{"formula": "bare Ir(111) slab", "case": "surface Ir atom (bonded to 9 Ir, and to P of the adsorbate; 0.1 Å above the adsorbate-free surface's top heavy atom) beside intact adsorbed PH3, 0.98 nm⁻² coverage", "xc": "r2SCAN+rVV10", "remark": "at best metastable, as a reacted form is lower", "shortest Ir–Ir bond length [angstrom]": 2.74, "Ir-Ir bond length (max) [angstrom]": 2.78, "d(Ir–P_ads) [angstrom]": 2.23}
{"formula": "amorphous phase of InGaZnO4 (3 K/ps quench)", "case": "O atom (bonded to 1 Ga and 3 Zn; 3.76 Å from the defect) at an O vacancy (charge +2; the missing O was bonded to 1 In, 1 Ga and 1 Zn; nearest metals Ga at 2.2 Å, In at 2.3 Å, Zn at 2.3 Å, Zn at 2.7 Å and Zn at 3.2 Å)", "xc": "HSE06 on r2SCAN geometries", "remark": "such values missed their lab check; a learned potential made the glass", "C_Q(¹⁷O) [MHz]": -3.48}
{"formula": "otherwise H-covered Si(001)-2×1", "case": "band of the Si-Cl stretch of Cl bonded to Si (mixed with the motion of the slab's own bonds; one mode per cell) at the reacting site before the step Cl* + H* → HCl(g) (with both atoms from the first of two neighbouring top atoms that aren't dimerised (SiH-Cl and SiH-H); each site atom also has an outer H), 2.4 nm² cell", "xc": "rev-vdW-DF2", "wave number (harmonic) [cm-1]": 510}
{"formula": "Si-O bond-breaking step in PSG wet etching by aqueous HF (cluster model SiF3-OPO(OH)2)", "case": "3 extra explicit H2O, [etchant] = 1 M, associative alternative to the lowest pathway found", "xc": "ωB97M-V/SMD//B3LYP-D4", "remark": "this method missed its lab check; rough, as a constrained structure stands in for a saddle; a structure keeps a stray imaginary mode", "overall free-energy barrier ΔG‡ (25 °C, largest climb from the reactants or any earlier minimum) [kJ/mol]": 39.5}
{"formula": "OH-terminated α-cristobalite SiO2(101) bearing 4.9 single Si–OH groups per square nanometer", "case": "Cl atom (in AlCl3HHfO2; bonded to Hf; accepting 2 H bonds from O) of the adsorbed product of the step Al-O-H* + HfCl4 → Al-O-HfCl3* + HCl (earlier: AlMe3 monomer binds at O-H and loses Me as CH4, then H2O replaces the grafted group's Me with OH, releasing CH4 (twice)), 0.61 nm⁻² coverage", "xc": "PBEsol ΔSCF on r2SCAN+rVV10 geometries", "remark": "not checked against measurements; the product may have lower forms", "Cl 2p3/2 binding energy shift relative to Cl bonded to Hf in gas-phase HfCl4 [eV]": -1.20}
{"formula": "4H-SiC", "case": "Zn_C, 4H polytype, C(h) site, q = -1, 1 unpaired electron, no phonon-carrier scattering, defect concentration 1×10²⁰ cm⁻³, directionally averaged", "xc": "r2SCAN + T-matrix and Boltzmann transport", "remark": "this method missed its lab check on dopants that give free carriers; leaves out scattering by the defect's spin or reorientation; rough, as its electronic state depends on the k-points", "LTC at room temperature with the defect modelled solely by its mass difference ΔM [W m-1 K-1]": 215}
{"formula": "hydrogen adatom on nitrogen-precovered ruthenium (0001) (3.9 × 10¹⁴ N atoms/cm²)", "case": "1.02 nm² of surface per periodic cell", "xc": "rev-vdW-DF2", "remark": "the search may have missed a lower arrangement of the layer", "shortest interfacial H–Ru bond, adsorbate H to surface Ru [angstrom]": 1.88}
{"formula": "gas-phase reaction Mo(N(CH3)2)4 + HOSiH2OSiH2OH → Mo(OSiH2OSiH2OH)(N(CH3)2)3 + HN(CH3)2", "case": "second reactant: a molecular model of a pair of neighbouring silanols; surface modeled: silica", "xc": "r2SCAN-D4//ωB97X-D3(BJ)", "remark": "not checked against measurements", "ΔH_rxn at 298 K [kJ/mol]": -57.3}
{"formula": "wurtzite-structure GaN with 8.33% of its cation sites occupied by Y", "case": "(0001) film, ε_xx = ε_yy = 0%, single SQS cell (Ga44Y4N48), single ferroelectric domain", "xc": "r2SCAN meta-GGA", "remark": "not checked against measurements", "piezoelectric stress coefficient e33 [C/m2]": 1.06, "piezoelectric stress coefficient e31 [C/m2]": -0.48, "piezoelectric stress coefficient e15 [C/m2]": -0.29, "e31,f [C/m2]": -0.82}
{"formula": "gas-phase dissociative ionization e⁻ + TiEtCl3 → TiEtCl2⁺ + Cl + 2 e⁻", "xc": "B2GP-PLYP-D3(BJ)//ωB97X-D3(BJ)", "remark": "not checked against measurements", "0 K thermochemical threshold energy [eV]": 11.83}
{"formula": "AlI2_ads → AlI_ads + I_ads on aluminum-terminated Al3Ti(110)", "xc": "rev-vdW-DF2", "TS Al···I distance (bond cleavage) [angstrom]": 3.38, "ν‡ (magnitude of the imaginary frequency, fixed slab) [cm-1]": 23, "net QTAIM charge on the adsorbate in the transition state [e]": -0.84, "change in forward activation energy on including zero-point energy [eV]": -0.01}
{"formula": "amorphous oxide with a metal composition of In:Ga:Zn = 3:1:2", "case": "Ga atom (bonded to 4 O; 3.29 Å from the defect) at interstitial H (charge -1; as a hydroxyl; nearest metals Ga at 2.5 Å, In at 2.8 Å, Zn at 2.8 Å, Zn at 3.2 Å and Ga at 3.3 Å)", "xc": "LAK on r2SCAN geometries", "remark": "such values missed their lab check; a learned potential made the glass; it may ionize in a larger cell; metals trap two of the electrons, and in HSE06 such forms are almost never as stable as charge +1", "⁷¹Ga quadrupole coupling C_Q (eQV_zz/h) [MHz]": -17.9}